Calculated properties

- WRuZn in P4/nmm: DFT (r2SCAN) avg. Bader charge (W) 0.48 e, avg. Bader charge (Ru) -0.67 e, avg. Bader charge (Zn) 0.20 e
- La2Ni3PtSb4 in P-4m2: DFT (r2SCAN) avg. Bader charge (La) 1.57 e, avg. Bader charge (Ni) -0.38 e, avg. Bader charge (Pt) -1.12 e, avg. Bader charge (Sb) -0.22 e
- Cu₂FeGeTe₄ in I4̄2m: r²SCAN+rVV10 avg. Bader charge (Cu) 0.20 e, avg. Bader charge (Fe) 0.69 e, avg. Bader charge (Ge) 0.40 e, avg. Bader charge (Te) -0.37 e
- Y₂ScCu₃ in P4/mmm: DFT (r2SCAN) avg. Bader charge (Y) 1.49 e, avg. Bader charge (Sc) 1.49 e, avg. Bader charge (Cu) -1.49 e
- Sr6Au3Zn in P21/m: DFT (r2SCAN) avg. Bader charge (Sr) 1.18 e, avg. Bader charge (Au) -1.88 e, avg. Bader charge (Zn) -1.45 e
- Ge₅Te₆ in C2/m: r²SCAN+rVV10 avg. Bader charge (Ge) 0.40 e, avg. Bader charge (Te) -0.33 e
- Ti5FeCo6 in Immm: DFT (r2SCAN) avg. Bader charge (Ti) 1.33 e, avg. Bader charge (Fe) 0.12 e, avg. Bader charge (Co) -1.13 e
- potassium selenate in Pnma: DFT (r2SCAN) avg. Bader charge (K) 0.88 e, avg. Bader charge (Se) 2.93 e, avg. Bader charge (O) -1.17 e
- Tl2CaPtO6 in P21/c: DFT (r2SCAN) avg. Bader charge (Tl) 1.50 e, avg. Bader charge (Ca) 1.60 e, avg. Bader charge (Pt) 1.71 e, avg. Bader charge (O) -1.05 e
- IrBrF₂ in C2/m: r²SCAN+rVV10 avg. Bader charge (Ir) 1.33 e, avg. Bader charge (Br) -0.11 e, avg. Bader charge (F) -0.61 e
- C12H8CuN10 in P21/c: r²SCAN+rVV10 avg. Bader charge (Cu) 1.26 e, avg. Bader charge (C) 0.98 e, avg. Bader charge (N) -1.39 e, avg. Bader charge (H) 0.11 e
- Y₃Mg₄Ag in P4/mmm: DFT (r2SCAN) avg. Bader charge (Y) 0.95 e, avg. Bader charge (Mg) -0.20 e, avg. Bader charge (Ag) -2.05 e
- Rb2TlAlAs2 in Ibam: r²SCAN+rVV10 avg. Bader charge (Rb) 0.74 e, avg. Bader charge (Tl) 0.20 e, avg. Bader charge (Al) 1.91 e, avg. Bader charge (As) -1.79 e
- Rb₂PbCdF₆ in Fm3̄m: DFT (r2SCAN) avg. Bader charge (Rb) 0.92 e, avg. Bader charge (Pb) 1.59 e, avg. Bader charge (Cd) 1.48 e, avg. Bader charge (F) -0.82 e
- Ti₂AuZn in P4/mmm: DFT (r2SCAN) avg. Bader charge (Ti) 1.17 e, avg. Bader charge (Au) -1.81 e, avg. Bader charge (Zn) -0.53 e
- MoRuRhIr in Pmmm: DFT (r2SCAN) avg. Bader charge (Mo) 1.06 e, avg. Bader charge (Ru) -0.08 e, avg. Bader charge (Rh) -0.32 e, avg. Bader charge (Ir) -0.66 e
- MnAu₅Bi in P4/mmm: DFT (r2SCAN) avg. Bader charge (Mn) 1.10 e, avg. Bader charge (Au) -0.34 e, avg. Bader charge (Bi) 0.62 e
- Y₆Ir₅Ag in Immm: DFT (r2SCAN) avg. Bader charge (Y) 1.68 e, avg. Bader charge (Ir) -1.83 e, avg. Bader charge (Ag) -0.91 e
- Co₂Ni₈Pd in C2/m: DFT (r2SCAN) avg. Bader charge (Co) 0.19 e, avg. Bader charge (Ni) 0.00 e, avg. Bader charge (Pd) -0.39 e
- PdAg₂Au in F4̄3m: DFT (r2SCAN) avg. Bader charge (Pd) -0.07 e, avg. Bader charge (Ag) 0.17 e, avg. Bader charge (Au) -0.27 e
- MgCd2Se3 in Imm2: r²SCAN+rVV10 avg. Bader charge (Mg) 1.65 e, avg. Bader charge (Cd) 0.81 e, avg. Bader charge (Se) -1.09 e
- rhombohedral erbium oxyfluoride: DFT (r2SCAN) avg. Bader charge (Er) 2.26 e, avg. Bader charge (O) -1.41 e, avg. Bader charge (F) -0.84 e
- ordered MgTe₀.₅Se₀.₅ in R3̄m: DFT (r2SCAN) avg. Bader charge (Mg) 1.67 e, avg. Bader charge (Te) -1.64 e, avg. Bader charge (Se) -1.70 e
- YCu₄Si₃ in P4/mmm: DFT (r2SCAN) avg. Bader charge (Y) 1.70 e, avg. Bader charge (Cu) -0.19 e, avg. Bader charge (Si) -0.31 e
- KLi2AcCl6 in R3: r²SCAN+rVV10 avg. Bader charge (K) 0.87 e, avg. Bader charge (Li) 0.91 e, avg. Bader charge (Ac) 2.29 e, avg. Bader charge (Cl) -0.83 e
- AgGaP2Se6 in Pbca: r²SCAN+rVV10 avg. Bader charge (Ag) 0.34 e, avg. Bader charge (Ga) 1.05 e, avg. Bader charge (P) 0.41 e, avg. Bader charge (Se) -0.37 e
- Cs₂LiInBi₂ in Ibam: r²SCAN+rVV10 avg. Bader charge (Cs) 0.67 e, avg. Bader charge (Li) 0.87 e, avg. Bader charge (In) 0.31 e, avg. Bader charge (Bi) -1.26 e
- AgSeCl₅ in C2/c: r²SCAN+rVV10 avg. Bader charge (Ag) 0.55 e, avg. Bader charge (Se) 1.29 e, avg. Bader charge (Cl) -0.37 e
- MnNb(PO4)2 in P21/m: r²SCAN+U avg. Bader charge (Mn) 1.62 e, avg. Bader charge (Nb) 2.58 e, avg. Bader charge (P) 3.87 e, avg. Bader charge (O) -1.49 e
- Tl₃ZrBr₇ in Cm: r²SCAN+rVV10 avg. Bader charge (Tl) 0.70 e, avg. Bader charge (Zr) 2.27 e, avg. Bader charge (Br) -0.63 e
- Nb₄Au₂CN in P3̄m1: DFT (r2SCAN) avg. Bader charge (Nb) 1.47 e, avg. Bader charge (Au) -1.07 e, avg. Bader charge (C) -1.92 e, avg. Bader charge (N) -1.80 e
- ScCr₂Te₄ in C2/m: r²SCAN+rVV10 avg. Bader charge (Sc) 1.62 e, avg. Bader charge (Cr) 0.97 e, avg. Bader charge (Te) -0.89 e